gas-phase reaction ZrF2Cl2 → ZrF2Cl + Cl | a collision-limit estimate on r²SCAN-D4//PBE0-D3(BJ) (remark: not checked against measurements) | log10 of an upper bound on the high-pressure rate constant in s⁻¹ at 200 °C -37.2 | log10 of an upper bound on the high-pressure rate constant in s⁻¹ at 300 °C -27.8 | log10 of an upper bound on the high-pressure rate constant in s⁻¹ at 400 °C -21.2
cubic cobalt disilicide (CoSi2) in Fm-3m, fluorite structure, [100] tension at a constant hydrostatic pressure of 8 GPa, other stress components relaxed, stress and strain relative to the hydrostatic state | DFT-PBEsol (remark: past the first instability in r2SCAN) | true tensile stress at 45% strain 46.4 GPa | true tensile stress at 47.5% strain 47.4 GPa | true tensile stress at 50% strain 48.1 GPa | true tensile stress at 52.5% strain 48.5 GPa | true tensile stress at 55% strain 49.1 GPa | true tensile stress at 57.5% strain 49.3 GPa
bare C54-TiSi2(001), reaction Ru(cymene)(chd) → Ru(chd)* + cymene* (Ru(cymene)(chd) = (1,3-cyclohexadiene)(p-cymene)ruthenium), 1.57 nm² cell | r²SCAN+rVV10 (remark: not checked against measurements; other bonds change too; the slab has a lower form) | energy of the adsorbed products relative to the separated reactants, with surface annealing -3.48 eV
WO2I2/W(110) | rev-vdW-DF2 (remark: this method missed its lab check on binding energies; some starts fell apart, so it may be short-lived) | G_ads (harmonic), 10 Pa, 200 °C -3.94 eV | G_ads (harmonic), 10 Pa, 300 °C -3.64 eV | G_ads (harmonic), 10 Pa, 400 °C -3.35 eV
amorphous In-Ga-Zn-O (In:Ga:Zn = 2:1:3), O atom (bonded to 2 In and 2 Zn; 3.07 Å from the defect) at interstitial H (charge +1; as a hydroxyl; nearest metals Zn at 2.3 Å, Zn at 2.3 Å, Zn at 2.7 Å, Zn at 2.7 Å and Ga at 2.8 Å) | DFT (r2SCAN) (remark: not checked against measurements; a learned potential made the glass; without the cell's charged background, about 0.2 eV higher per unit of positive charge; with the core hole its sign may differ) | initial-state O 1s core-level binding energy shift relative to the O average in the defect-free film 0.38 eV | initial-state O 1s core-level binding energy shift relative to the same atom in the defect-free structure -0.20 eV
Mn–Pb pair (neutral atoms, isolated), lowest-lying state found, measured from the free-atom dissociation limit | scalar-relativistic MP2 (remark: not checked against measurements) | E_int at R = 0.35 Å 7431.6 eV | E_int at R = 0.8 Å 473.0 eV | E_int at R = 0.9 Å 296.6 eV
(0001) surface of β-Si3N4 with NH2 and NH coverages of 6.0 and 6.0 nm⁻², I atom (bonded to Ti; accepting an H bond from N; one of 4 alike) of intact adsorbed TiI4, 0.67 nm⁻² coverage | HSE06 ΔSCF on r²SCAN+rVV10 geometries (remark: not checked against measurements; a bond of the surface opens) | core-level I 3d5/2 binding-energy shift (relative to I bonded to Ti in gaseous titanium tetraiodide) -3.62 eV
baddeleyite-type hafnium oxide, Bi incorporated on the Hf sublattice, net magnetization 0 μB (q = +1), 1 μB (q = 0) | DFT (r2SCAN) (remark: one charge is never the lowest (negative U); the host also self-traps holes; such energies were too low in their lab check) | vertical emission energy for radiative hole capture at charge state 0 0.47 eV | vertical optical transition energy for hole ionization at q = +1 2.40 eV
initially bare bixbyite In2O3(111), after adsorbing 10.1 HCl per nm², 1.78 nm² cell | r²SCAN+rVV10 (remark: a rebuilt layer, which a real surface needn't reach; from a provisional projection) | initial-state average ICOHP of the back bonds to O left unbroken, for surface In that gains 1 added Cl neighbors -3.73 eV | mean ICOHP of the intact In–O back bonds after modification, for surface In bonded to 1 added Cl -3.36 eV
clean GaN(11-20) surface, neutral O atom on N's site, 1.14 nm² simulation cell | RPBE//r²SCAN+rVV10 (remark: r2SCAN+rVV10 missed its lab check; may include the trapping of the dopant's carrier) | segregation energy from the fifth atomic layer to the top atomic layer (negative if favourable) -1.05 eV | energy change on moving the solute from the fifth to the third atomic layer (negative if favourable) -0.17 eV | segregation energy from the fifth atomic layer to the fourth atomic layer (negative if favourable) -0.02 eV
gaseous AsOF, name: fluorooxoarsenic | ωB97M-V//ωB97X-D3(BJ) | O 2p character of the orbital vacated on vertical ionization 75 % | F 2p character of the orbital vacated on vertical ionization 9 % | As 4s character of the orbital vacated on vertical ionization 8 % | As 4p character of the orbital vacated on vertical ionization 6 % | root-mean-square orbital radius r_rms of the electron removed by vertical ionization 1.3 angstrom
hexagonal ruthenium (Ru) in P63/mmc, free-standing [0001] nanowire (d = 0.64 nm), 10 atoms per unit cell, T = 300 K, transport along the wire axis | RPBE on rescaled r²SCAN geometries (remark: not checked against measurements) | G_ball (ΔE_F = -0.2 eV) 3.66 G₀ | G_ball (ΔE_F = -0.1 eV) 3.96 G₀ | G_ball (ΔE_F = +0.1 eV) 3.59 G₀ | G_ball (ΔE_F = +0.2 eV) 4.16 G₀